Simulation summary

With r2SCAN, we obtain for tetragonal GaTlK2O4 (I-4, no. 82) a mean Bader charge (K) of 0.84 e, a mean Bader charge (Tl) of 1.44 e, a mean Bader charge (Ga) of 1.87 e and a mean Bader charge (O) of -1.25 e. Calculations on GaAsO3 (Pcca) with r2SCAN yield a mean Bader charge (Ga) of 1.98 e, a mean Bader charge (As) of 1.84 e and a mean Bader charge (O) of -1.27 e.